Calculated properties

[LAK ΔSCF on r2SCAN geometries] amorphous In-Ga oxide (In:Ga = 2:1), nearest metal to an H on metal at an O vacancy holding one H (charge +1) (remark: not checked against measurements; a learned potential made the glass; some sites aren't minima in HSE06; some sites include a lasting rearrangement of the glass): 1σ spread of the Ga 2p core-level binding-energy shift over 14 sites where that atom is Ga = 0.26 eV
[LAK ΔSCF on r2SCAN geometries] amorphous In-Ga-Zn oxide (In:Ga:Zn = 3:2:1), metal atom (of those within 4 Å) whose 1s level changes most at interstitial H (charge +1) (remark: not checked against measurements; a learned potential made the glass; some sites include a lasting rearrangement of the glass): 1σ spread of the Ga 2p core-level binding-energy shift over 16 sites where that atom is Ga = 0.24 eV, 1σ spread of the In 3d core-level binding-energy shift over 12 sites where that atom is In = 0.27 eV, 1σ spread of the Zn 2p core-level binding-energy shift over 4 sites where that atom is Zn = 0.21 eV
[LAK ΔSCF on r2SCAN geometries] non-crystalline Ga2O3, metal atom (of those within 4 Å) whose 1s level changes most at interstitial H (charge +1) (remark: not checked against measurements; a learned potential made the glass; some sites include a lasting rearrangement of the glass): 1σ spread of the Ga 2p core-level binding-energy shift over 31 sites where that atom is Ga = 0.30 eV
[r2SCAN ΔSCF] a-In–Ga–Zn–O with cation ratio In:Ga:Zn = 1:2:1, nearest metal to an H on metal at interstitial H (charge -1) (remark: not checked against measurements; a learned potential made the glass; most sites include a lasting rearrangement of the glass; most sites probably have a lower form): 1σ spread of the Ga 2p core-level binding-energy shift over 15 sites where that atom is Ga = 0.32 eV, 1σ spread of the Zn 2p core-level binding-energy shift over 12 sites where that atom is Zn = 0.27 eV
[LAK ΔSCF on r2SCAN geometries] a-In-Ga-O (cation ratio In:Ga = 1:1), metal with a share of the trapped electrons at an O vacancy holding one H (charge -1; with two electrons trapped on metals) (remark: not checked against measurements; a learned potential made the glass; some sites may ionize in a larger cell; some sites aren't minima in HSE06; some sites include a lasting rearrangement of the glass; most sites are probably less stable than at charge +1): 1σ spread of the Ga 2p core-level binding-energy shift over 24 sites where that atom is Ga = 0.32 eV, 1σ spread of the In 3d core-level binding-energy shift over 36 sites where that atom is In = 0.29 eV
[r2SCAN ΔSCF] amorphous InGaZnO4 with a low mass density of 4.75 g cm⁻³, nearest metal to an H on metal at an O vacancy holding one H (charge +1) (remark: not checked against measurements; a learned potential made the glass; some sites include a lasting rearrangement of the glass): 1σ spread of the Ga 2p core-level binding-energy shift over 13 sites where that atom is Ga = 0.31 eV